First-principles data

r2SCAN run on FeNi₂HgN (iron nickel mercury nitride) (#123) finished: cell volume per atom = 12 A^3/atom
PBEsol run on Mo₇Ag intermetallic (#123) finished: bulk modulus = 254 GPa
LDA run on ordered InTeBr₀.₅I₀.₅ (#8) finished: calculated smallest direct gap = 1.114 eV
PBEsol run on Ti3Ni3GeSi2 (P-62m) finished: elastic stiffness constant C33 = 283.1 GPa, elastic stiffness constant C44 = 129.1 GPa, Poisson's ratio ν_H in the Hill approximation = 0.275, longitudinal wave speed c_L in a polycrystal = 7.003 km/s, v_t (polycrystal) = 3.902 km/s, Θ_D (elastic) = 549.4 K
PBEsol run on A15 AuTa₃ (#223), +0.5% [001] uniaxial strain finished: calculated band gap = 0.0 eV; vs observed: unstrained AuTa3 (A15, Pm-3n): band gap 0 eV (a metal, no gap)
rev-vdW-DF2 run on Pb₃SeTe₂ (#71) finished: cell volume per atom = 34 A^3/atom
PBEsol run on PbCd₃S₄ (lead cadmium sulfide) (#8) finished: frequency of the lowest Γ-point optical mode (negative values denote imaginary frequencies) = 32.79 cm^-1, mean electronic dielectric constant ε_∞ = 7.356, orientationally averaged refractive index in the long-wavelength limit = 2.712
r2SCAN+rVV10 run on delafossite AlAgO₂ (#166) finished: calculated smallest direct gap = 3.300 eV
PBEsol run on TaNi (P4/mmm) finished: bulk modulus = 225 GPa
PET-OMat-S (machine-learned potential) run on CaMgLaAg intermetallic (#99) finished: E_form = -0.2 eV per atom
N12 run on RbScO₂ (rubidium scandium oxide) (#122) finished: effective mass of electrons = 0.48 m0
r2SCAN+D3(BJ)-ATM run on Cu₂LuLaO₂S₂ (#99) finished: E_form = -2.3 eV per atom